DFT (PBEsol) gives CeAu₂Al in Fm3̄m, No. 225 (remark: without LO-TO splitting) a highest phonon wavenumber at q = 0 (without LO–TO splitting) of 173 cm^-1.

PET-OMAD-S+D3(BJ) (machine-learned potential) predicts that InSbSSe₂ in P3m1, No. 156 (remark: without LO-TO splitting) has a highest phonon wavenumber at q = 0 (without LO–TO splitting) of 236 cm^-1.

DFT (r2SCAN) predicts that La4Pt4SbP3 in Imm2 (remark: without LO-TO splitting) has a highest phonon wavenumber at q = 0 (without LO–TO splitting) of 353 cm^-1.

DFT (r2SCAN) predicts that Mg₂Sn₂P₃As in C2, No. 5 (+2.25% (001) biaxial strain) (remark: without LO-TO splitting) has a highest phonon wavenumber at q = 0 (without LO–TO splitting) of 345 cm^-1.

SevenNet-0 (machine-learned potential) predicts that Cs3SO4F in P-43m (remark: without LO-TO splitting) has a highest phonon wavenumber at q = 0 (without LO–TO splitting) of 993 cm^-1.

DFT (PBEsol) predicts that TiW₂C₂ in Immm, No. 71 (remark: without LO-TO splitting) has a highest phonon wavenumber at q = 0 (without LO–TO splitting) of 715 cm^-1.

DFT (PBEsol) gives Sc₃Ni₂Hg in P4/mmm, No. 123 (remark: without LO-TO splitting) a highest phonon wavenumber at q = 0 (without LO–TO splitting) of 255 cm^-1.

hybrid DFT (HSE06) gives ThCr2Si2-type SrCo2Si2 in I4/mmm (+1% biaxial strain in the (001) plane) (remark: without LO-TO splitting) a highest phonon wavenumber at q = 0 (without LO–TO splitting) of 395 cm^-1.

DFT (LDA) gives GePb2C2Sn in I-4m2 (remark: without LO-TO splitting) a highest phonon wavenumber at q = 0 (without LO–TO splitting) of 556 cm^-1.

DFT (LDA) predicts that ZnPbP₂ in I4̄2d, No. 122 (remark: without LO-TO splitting) has a highest phonon wavenumber at q = 0 (without LO–TO splitting) of 351 cm^-1.

PET-OMat-S (machine-learned potential) gives BaRuAs in P4/nmm, No. 129 (+2% biaxial strain parallel to (001), zero out-of-plane strain) (remark: without LO-TO splitting) a highest phonon wavenumber at q = 0 (without LO–TO splitting) of 239 cm^-1.

DFT (PBEsol) predicts that SrCoO₆Cl in P312, No. 149 (remark: without LO-TO splitting) has a highest phonon wavenumber at q = 0 (without LO–TO splitting) of 734 cm^-1.

r²SCAN+rVV10 predicts that Hf₃TiSe₅Te₃ in P3m1, No. 156 (8 GPa) (remark: without LO-TO splitting) has a highest phonon wavenumber at q = 0 (without LO–TO splitting) of 311 cm^-1.

DFT (r2SCAN) predicts that CdBi₂HfO₆ in R3, No. 146 (remark: without LO-TO splitting) has a highest phonon wavenumber at q = 0 (without LO–TO splitting) of 659 cm^-1.

DFT (r2SCAN) gives ScNbO₄ in C2/m, No. 12 (+2.4% biaxial strain parallel to (001), zero out-of-plane strain) (remark: without LO-TO splitting) a highest phonon wavenumber at q = 0 (without LO–TO splitting) of 839 cm^-1.

DFT (PBEsol) predicts that NaBa₄CuC₂O₁₀ in I4̄2m, No. 121 (3 GPa) (remark: without LO-TO splitting) has a highest phonon wavenumber at q = 0 (without LO–TO splitting) of 1444 cm^-1.